Calculated properties

| formula | space group | case | method | result |
|---|---|---|---|---|
| HoAsS | Pnma | at 300 K | r²SCAN | median heat-carrier speed in the most thermally conductive direction 1.7 km/s; median phonon lifetime (heat-carrying modes, κ_max direction) 11 ps |
| NiCo3O8 | R-3m | at 300 K | r2SCAN+U+rVV10 | median heat-carrier speed in the most thermally conductive direction 4.3 km/s; median phonon lifetime (heat-carrying modes, κ_max direction) 25 ps |
| Rb₂PtTe₂ | No. 71 | at 300 K | r2SCAN+rVV10 | median group velocity of heat-carrying phonons along the direction of lowest thermal conductivity 1.0 km/s; κ-weighted median phonon lifetime for transport along the least conductive direction 13 ps |
| Ba₂ZnSbP | No. 11 | at 300 K | r2SCAN+rVV10 | median group velocity of heat-carrying phonons along the direction of lowest thermal conductivity 1.1 km/s; κ-weighted median phonon lifetime for transport along the least conductive direction 12 ps |
| K2MgH4 | I4/mmm | at 300 K | r²SCAN | median heat-carrier speed in the most thermally conductive direction 2.8 km/s; median phonon lifetime (heat-carrying modes, κ_max direction) 23 ps |
| La₂Ti₂O₅Se₂ | No. 12 | at 300 K | r²SCAN | median group velocity of heat-carrying phonons along the direction of lowest thermal conductivity 2.2 km/s; κ-weighted median phonon lifetime for transport along the least conductive direction 33 ps |
| β-VO(PO₄) | No. 62 | at 300 K | r²SCAN | median heat-carrier speed in the most thermally conductive direction 2.8 km/s; median phonon lifetime (heat-carrying modes, κ_max direction) 5.2 ps |
| RbNaTiO₃ | No. 15 | at 300 K | r²SCAN | median heat-carrier speed in the most thermally conductive direction 3.0 km/s; median phonon lifetime (heat-carrying modes, κ_max direction) 1.8 ps |
| CsNiBr₃ | No. 194 | at 300 K | r2SCAN+U+rVV10 | median group velocity of heat-carrying phonons along the direction of lowest thermal conductivity 1.1 km/s; κ-weighted median phonon lifetime for transport along the least conductive direction 7.9 ps |
| MnIn₂F₈ | No. 12 | at 300 K | r2SCAN+U | median group velocity of heat-carrying phonons along the direction of lowest thermal conductivity 1.6 km/s; κ-weighted median phonon lifetime for transport along the least conductive direction 3.9 ps |
| Hf₂N₂Se | No. 164 | at 600 K | r²SCAN | median heat-carrier speed in the most thermally conductive direction 1.7 km/s; median phonon lifetime (heat-carrying modes, κ_max direction) 6.8 ps |
| ScWN₃ | No. 11 | at 300 K | r²SCAN | median heat-carrier speed in the most thermally conductive direction 2.6 km/s; median phonon lifetime (heat-carrying modes, κ_max direction) 9.5 ps |